DFT results

According to PET-OMAD-S (machine-learned potential), WMoN2 (Imm2) (-2% uniaxial strain along [100]) has an E(ε) − E(0) of 4.903 meV/atom and a uniaxial stress σ (positive in tension) of -8.105 GPa.
At the PBEsol level, Ag3Au5 (I4/mmm, #139) (+2% biaxial strain in the (110) plane, other dimensions held) shows an E(ε) − E(0) of 12.26 meV/atom and an average in-plane stress (σxx + σyy)/2 (tensile > 0) of 5.571 GPa.
At the r2SCAN level, cubic InAs (F-43m, #216) (+2% uniaxial strain along [001], other dimensions held) shows an E(ε) − E(0) of 2.802 meV/atom and a uniaxial stress σ (positive in tension) of 1.560 GPa.
According to PBEsol, CaMgAsI (Pmm2) (+1% biaxial strain in the (001) plane) has an E(ε) − E(0) of 0.598 meV/atom and an average in-plane stress (σxx + σyy)/2 (tensile > 0) of 0.273 GPa.
According to PET-OMAD-S (machine-learned potential), Zr2HfTaGe4 (Pmmm, #47) (-1% biaxial strain in the (010) plane) has an E(ε) − E(0) of 3.923 meV/atom and an average in-plane stress (σxx + σyy)/2 (tensile > 0) of -3.584 GPa.
At the MACE-MPA-0 (machine-learned potential) level, MoRu (P-6m2, #187) (+2% uniaxial strain along [11-20]) shows an E(ε) − E(0) of 4.022 meV/atom and a uniaxial stress σ (positive in tension) of 4.213 GPa.
At the SevenNet-l3i5 (machine-learned potential) level, gahnite (ZnAl2O4) (+2.25% uniaxial strain along [111]) shows an E(ε) − E(0) of 4.913 meV/atom and a uniaxial stress σ (positive in tension) of 7.184 GPa.
According to rev-vdW-DF2, WMo3S8 (Imm2) (-2% uniaxial strain along [001]) has an E(ε) − E(0) of 5.079 meV/atom and a uniaxial stress σ (positive in tension) of -4.472 GPa.
At the PBEsol level, MnCoNi2 (Pmmm, #47) (-3.6% uniaxial strain along [100]) (remark: doubtful) shows an E(ε) − E(0) of 14.11 meV/atom.
According to PBE, In2GaAlN4 (Pm) (+3.6% shear strain between [001] and [010]) has an E(ε) − E(0) of 3.789 meV/atom and a shear component of the stress tensor of 2.508 GPa.
According to LDA, Ga7N2P5 (R3m) (+1.5% biaxial strain in the (0001) plane, other dimensions held) has an E(ε) − E(0) of 5.521 meV/atom and an average in-plane stress (σxx + σyy)/2 (tensile > 0) of 3.296 GPa.
At the PBEsol level, Si2GeO6 (C222, #21) (-1.2% biaxial strain in the (100) plane) shows an E(ε) − E(0) of 2.278 meV/atom and an average in-plane stress (σxx + σyy)/2 (tensile > 0) of -1.901 GPa.